{"compound": "BiZn₂RhO₅", "space_group": "Pmmm", "method": "r²SCAN+rVV10", "formation energy per atom [eV per atom]": -1.25}
{"compound": "Sr2CuTaO6", "space_group": "Fm-3m", "method": "r²SCAN+U", "ρ_calc [g/cm³]": 7.01, "energy above the lowest-energy combination of other phases [meV/atom]": 28}
{"compound": "FeTaO₄ (iron(III) tantalate)", "space_group": "C2/m", "method": "r²SCAN+U+rVV10", "elastic shear modulus [GPa]": 65, "E-modulus [GPa]": 174}
{"compound": "AsSe₂", "space_group": "P2₁", "method": "r2SCAN", "elastic shear modulus [GPa]": 7, "E-modulus [GPa]": 18}
{"compound": "triclinic tungsten trioxide", "space_group": "P1̄", "method": "derived from G₀W₀@HSE06", "Eg(G0W0) − Eg(HSE06) [eV]": 0.50}
{"compound": "Sc2TiMnRh2", "space_group": "P-3m1", "method": "PBEsol", "remark": "the magnetic order is undecided", "max. atomic moment [μ_B]": 0.40, "μ_0M_s [T]": 0.03, "Fermi-level spin polarization magnitude [%]": 52, "energetic preference for ferromagnetism over the lowest-lying alternative ordering [meV per magnetic atom]": 2}
{"compound": "Mn2NbSb", "space_group": "I4/mmm", "system": "(112) surface", "method": "r2SCAN", "workfunction [eV]": 4.07}
{"compound": "ZrSn2O4", "space_group": "P4/nmm", "method": "r²SCAN+rVV10", "volume [Å3/atom]": 14.3}